DFT results

At the HSE06 on r2SCAN geometries level, an O atom (bonded to 3 Ga; 2.91 Å from the defect) at interstitial H (charge -1; as a hydroxyl; nearest metals Ga at 2.4 Å, Ga at 2.5 Å, Ga at 2.8 Å, Ga at 3.0 Å and Ga at 3.2 Å) in amorphous GaZnO_x (Ga/Zn = 5/1) (remark: such values missed their lab check; a learned potential made the glass; metals trap two of the electrons; includes a lasting rearrangement of the glass) shows a nuclear quadrupole coupling constant C_Q of ¹⁷O of 5.56 MHz.